Calculated properties

methylated amorphous SiO2 (a model of SiOCH), with 2.8 Si-CH3 and 1.4 OH per nm², reaction O-H* + SiMe3(NHSiMe3) → O-SiMe3* + SiMe3(NH2) (SiMe3(NHSiMe3) = hexamethyldisilazane), 1.45 nm² cell, gas at 10 Pa by transition-state theory on HSE06-D3(BJ)//r2SCAN+rVV10 (remark: r2SCAN+rVV10 missed its lab check on sticking probabilities; one patch of a glass that a learned potential made; the slab may have a lower form) -> log10(r_net / s⁻¹) per site at 150 °C, competing reactions neglected -1.0, log10(r_net / s⁻¹) per site at 250 °C, competing reactions neglected -1.4, log10(r_net / s⁻¹) per site at 350 °C, competing reactions neglected -1.7, log10(r_net / s⁻¹) per site at 450 °C, competing reactions neglected -1.9
amorphous Si3N4 film surface with NH2 and NH site densities of 4.3 and 4.3 nm⁻², respectively, reaction [C2H3O2]* + MoCl5 → Cl* + [C2H3O2]MoCl4 at a full inhibitor layer of acetic acid (bound by AcOH + NH2* → C2H3O2* + NH3; 4.3 per nm²), A = 1.16 nm², P = 10 Pa by transition-state theory on optB88-vdW//r2SCAN+rVV10 (remark: not checked against measurements; an unconfirmed saddle; its edge-sharing tetrahedra may be unusually reactive; one patch of a glass that a learned potential made; the slab has a lower form; with estimated vibrations) -> log10(r_net / s⁻¹) per site at 250 °C, competing reactions neglected -12.0, log10(r_net / s⁻¹) per site at 400 °C, competing reactions neglected -9.8, log10(r_net / s⁻¹) per site at 550 °C, competing reactions neglected -8.3